Formula & Space group & Functional & Bulk modulus divided by modulus of rigidity & Compressional wave velocity [km s⁻¹] & Transverse speed of sound [km s⁻¹] & Average sound speed v_avg [km s⁻¹] & Debye temperature [K] & Minimum phonon thermal conductivity [W/(m K)] \\
\hline
C6H16Cl4N2Pb & P21/c & r2SCAN+rVV10 & 3.06 & 3.26 & 1.56 & 1.75 & 229 & 0.69 \\